Calculated properties

PrK2Cl5 in Pnma, (011)-oriented surface
functional: r2SCAN+rVV10
surface energy γ: 0.30 J/m2

gamma-CuBr in F-43m, (110) surface
functional: r2SCAN
surface energy γ: 0.09 J/m2

Hf3CdB4 in P3m1, (0001) surface
functional: r2SCAN
surface energy γ: 1.03 J/m2

FeMn2Ge in I-4m2, (111)-oriented surface
functional: r2SCAN
surface energy γ: 1.69 J/m2